Simulation summary

HSE06 predicts that Na₄CuAgSb₂ [C2/m] has a calculated smallest direct gap of 1.21 eV.